{"compound": "triclinic YNb2O5N", "space_group": "P1", "method": "r²SCAN", "ΔHf [eV atom⁻¹]": -2.91}
{"compound": "rhombohedral Rb4Pu3SbTe8", "space_group": "R-3m", "method": "r2SCAN+rVV10", "ΔHf [eV atom⁻¹]": -1.25}
{"compound": "Fe2Pd2Au", "space_group": "C2/m", "method": "r²SCAN", "ΔHf [eV atom⁻¹]": -0.09}
{"compound": "tetragonal Sr2Pt4Ga3As", "space_group": "P-4m2", "method": "r²SCAN", "ΔHf [eV atom⁻¹]": -0.92}
{"compound": "orthorhombic AmCmZr2O7", "space_group": "Imma", "method": "r²SCAN", "ΔHf [eV atom⁻¹]": -3.60}
{"compound": "ThCr2Si2-type PrCo2Si2", "method": "r²SCAN", "ΔHf [eV atom⁻¹]": -0.67}
{"compound": "tetragonal Sr2YMn3O8", "space_group": "P4/mmm", "method": "r2SCAN+U", "ΔHf [eV atom⁻¹]": -2.75}
{"compound": "orthorhombic Cs2KGaP2", "space_group": "Ibam", "method": "r2SCAN+rVV10", "ΔHf [eV atom⁻¹]": -0.58}
{"compound": "triclinic Tb6IrI10", "space_group": "P-1", "method": "r2SCAN+rVV10", "ΔHf [eV atom⁻¹]": -1.50}
{"compound": "Sr3MnHf2O9", "space_group": "P-3m1", "method": "r2SCAN+U", "ΔHf [eV atom⁻¹]": -3.33}
{"compound": "monoclinic C4H8Cd3N6O10S2", "space_group": "P21/c", "method": "r2SCAN+rVV10", "ΔHf [eV atom⁻¹]": -0.78}
{"compound": "monoclinic KAgZrS3", "space_group": "P21/m", "method": "r²SCAN", "ΔHf [eV atom⁻¹]": -1.38}